Calculated properties

Compound  System  Method  Remark  Result
chlorinated monoclinic HfO2(-111) with 2.3 terminal and 6.9 bridging Cl per nm²  recoil ejection of HfCl from the surface, single trajectory, E_recoil = 22.87 eV, HfCl with its bridging ligands kicked collectively along the outward normal, 4 Hf–O + 2 Hf–Cl + 2 Cl–Hf bonds to the surface, Hf depth 2.16 Å below the top atom, cell area 1.31 nm², 0 K, leaving fragment = kicked atoms + ligands still attached − any lost  r²SCAN molecular dynamics  may be off, as the trajectory didn't conserve energy well  normal kinetic energy of the departing fragment at 113.14 fs 2.53 eV; normal kinetic energy of the departing fragment at 149.85 fs 1.70 eV; normal kinetic energy of the departing fragment at 191.74 fs 1.64 eV; normal kinetic energy of the departing fragment at 234.13 fs 1.60 eV; normal kinetic energy of the departing fragment at 273.16 fs 2.14 eV; normal kinetic energy of the departing fragment at 316.35 fs 1.06 eV
dimerized Si(100) (2×1) precovered with one H per dimer atom and loaded with an additional 2.5 HF per nm²  recoil ejection of F from the surface, kick along the outward normal to the F atom, which has 1 F-Si bond to the surface and is outermost, 1.18 nm² cell at 0 K, one trajectory after a recoil of 5.077 eV, the departing fragment being the kicked atoms with any ligands that hung on them, less any that have broken away  r²SCAN molecular dynamics  may be off, as the trajectory didn't conserve energy well  normal kinetic energy of the departing fragment at 7.81 fs 3.85 eV; normal kinetic energy of the departing fragment at 16.73 fs 1.96 eV; normal kinetic energy of the departing fragment at 51.23 fs 0.58 eV; normal kinetic energy of the departing fragment at 67.73 fs 0.32 eV; normal kinetic energy of the departing fragment at 148.73 fs 0.90 eV; normal kinetic energy of the departing fragment at 282.23 fs 0.01 eV